Calculated properties

Formula & Space group & Functional & Remark & Mixing enthalpy with respect to Cmc21 Ag2SnS2Te and Cmc21 Au2SnS2Te [meV/atom] \\
\hline
AgAuS2SnTe & Cc & PET-OMAD-S+D3(BJ) (machine-learned potential) & doubtful: the cell and its end members may not have kept one structure & -8.738 \\